Crystal	System	Method	Remark	Result
initially bare InP(110), after adsorbing 10.9 H per nm²	1.47 nm² cell	r²SCAN+rVV10	a rebuilt layer, which a real surface needn't reach	mean Bader charge before the modification (lifted surface P bonded to 3 H of the added atoms) -0.82 e; mean Bader charge after the modification (lifted surface P bonded to 3 H of the added atoms) 1.59 e; mean length of the intact back bonds to In before the modification (lifted surface P bonded to 3 H of the added atoms) 2.509 Å; mean length of the intact back bonds to In after the modification (lifted surface P bonded to 3 H of the added atoms) 2.723 Å
α-cristobalite SiO2(101) with 4.9 single silanols per nm²	band of the antisymmetric Si-C stretch of CH3 bonded to Si (mixed with the rock of CH3 bonded to Si; 2 modes per cell) at the reacting site before the step O-SiMe3* + AlCl3 → O-AlCl2* + SiMe3Cl (earlier: SiMe3(NMe2) binds at O-H and loses NMe2 as HNMe2), 1.6 nm² cell	r²SCAN+rVV10	not checked against measurements; less sure, as it couples to atoms that were held	infrared intensity (per cell, field normal to the surface) 0.5 km/mol